We ran LDA on gamma TiAl (under biaxial strain of -2.4% in the (100) plane) and found that its volume is 14.8 Å³ per atom.
We ran MACE-MPA-0 (machine-learned potential) on Sn3SiO8 [P2] and found that its volume is 11.1 Å³ per atom.